First-principles data

SrPbCu2As2 (P-3m1) / MN12-SX / calculated band gap E_g: 0.00 eV
ordered LiCl0.5Br0.5 (P-4m2), pressure: 0.5 GPa / DD-r²SCANH / calculated band gap E_g: 8.47 eV
TaMo3Se7Te (P3m1), pressure: 3 GPa / r²SCAN+D3(BJ) / unit-cell parameter a: 3.334 angstrom / unit-cell parameter c: 25.24 angstrom / ρ_calc: 7.854 g/cc / mean distance to the closest neighbouring atom: 2.545 angstrom / shortest center-to-vertex distance in the Se coordination polyhedron: 2.510 angstrom / maximum first-shell bond length around selenium: 2.561 angstrom
Rh2CuGe (Fm-3m) / r2SCAN meta-GGA / single-crystal elastic constant C44: 93.86 GPa / Poisson's ratio from the Hill-averaged bulk and shear moduli: 0.345 / longitudinal sound speed in the polycrystalline material: 5.525 km s⁻¹ / isotropic aggregate V_S: 2.689 km s⁻¹ / Θ_D (elastic): 381.8 K
Ga3AlSbAs3 (Pmm2) / GFN1-xTB (tight binding) / incompressibility: 59 GPa
VBiTe (Pmn21) / r2SCAN meta-GGA (remark: not the ground state) / cell volume per atom: 26.4 Å^3/atom
AlInWO6 (P312) / r2SCAN meta-GGA / formation enthalpy: -2.36 eV atom⁻¹
ordered Ge0.5Si3.5C (R3m), pressure: 6 GPa / HSE12s / calculated band gap E_g: 0.00 eV
La2AgAuIn2Ga4 (C2), +1.6% biaxial strain parallel to (001) / r²SCAN+SOC / calculated band gap E_g: 0.00 eV
LiThNSe (R-3m), strained +4.5% in shear between [11-20] and [1-100] / PBE0-1/3 (remark: without LO-TO splitting) / highest optical phonon frequency at Γ: 589 1/cm
Hf4TaW3Si4 (I-42m) / r2SCAN meta-GGA / density of states within about 0.4 eV of the Fermi energy: 0.447 states/eV per atom / largest normal-mode wavenumber at the simulation cell's Brillouin-zone center: 375.8 1/cm
YSc3 (P63/mmc) / HSE06 hybrid DFT / density of states within about 0.2 eV of the Fermi energy: 1.577 states/eV per atom
Ti2Ni2Si (Immm) / PET-OMat-S (machine-learned potential) / G_Hill: 63.02 GPa / VRH Young's modulus: 167.5 GPa / Poisson's ratio from the Hill-averaged bulk and shear moduli: 0.329 / longitudinal sound speed in the polycrystalline material: 6.472 km s⁻¹ / isotropic aggregate V_S: 3.270 km s⁻¹ / Θ_D (elastic): 457.3 K
B2NSb (R3m) / DFT (PBEsol) / softest optical mode frequency at q = 0 (negative if unstable): -192.8 1/cm
V7Cr (I4/mmm) / r2SCAN meta-GGA / softest optical mode frequency at q = 0 (negative if unstable): 148.2 1/cm
Zr2Ti2BiSb (I4mm) / vdW-DF3-opt1 / density of states within about 0.2 eV of the Fermi energy: 0.656 states/eV per atom